First-principles data

LiMg3Mn2Te6 in P1 / r2SCAN / formation energy -0.81 eV per atom
CrTeBr in I4$_{1}$md / r2SCAN+rVV10 / formation energy -0.73 eV per atom
Cd$_{5}$Te$_{3}$Se$_{2}$ in R3m / rev-vdW-DF2 / formation energy -0.44 eV per atom
BiPd$_{3}$ in I$\bar{4}$ / r2SCAN / formation energy -0.16 eV per atom